DFT results

Q: What does r²SCAN+rVV10 give for HgZnF4 (I41/a)?
A: The formation energy from the elements is -2.11 eV per atom.

Task: estimate the r2SCAN result for KNi5AlAs2 (P4/mmm).
Answer: formation energy from the elements -0.47 eV per atom

Task: estimate the r2SCAN result for Na2AgPb (Cmcm).
Answer: formation energy from the elements -0.14 eV per atom

Task: estimate the r²SCAN+D4 result for As3S6I (P1).
Answer: formation energy from the elements -0.06 eV per atom

Task: estimate the r2SCAN result for LaAuAs2 (Pnma).
Answer: formation energy from the elements -0.93 eV per atom

Q: What does r2SCAN give for Li2CaSiO4 (I-42m)?
A: The formation energy from the elements is -2.91 eV per atom.

Q: What does r2SCAN give for VPdAs (Pnma)?
A: The formation energy from the elements is -0.45 eV per atom.

Task: estimate the r²SCAN+D4 result for SbBr4Cl (P-1).
Answer: formation energy from the elements -0.52 eV per atom

Task: estimate the r²SCAN+rVV10 result for KHg2TlAs2 (P21/m).
Answer: formation energy from the elements -0.20 eV per atom

Task: estimate the r2SCAN result for tetragonal KMnF3 (I4/mcm).
Answer: formation energy from the elements -3.00 eV per atom

Task: estimate the r2SCAN result for Cr2MnFe2B2 (Amm2).
Answer: formation energy from the elements -0.20 eV per atom

Q: What does r²SCAN+rVV10 give for LiAcS2 (R-3m)?
A: The formation energy from the elements is -2.04 eV per atom.

Task: estimate the r2SCAN result for BaZnO2 (P4/mmm).
Answer: formation energy from the elements -2.04 eV per atom

Task: estimate the HSE06 result for Tl2Cu2SnSe4 (C222).
Answer: formation energy from the elements -0.34 eV per atom

Task: estimate the r2SCAN result for EuPdIn4 (Cmcm).
Answer: formation energy from the elements -0.58 eV per atom

Q: What does r2SCAN give for Rb2PdSe2 (Immm)?
A: The formation energy from the elements is -1.05 eV per atom.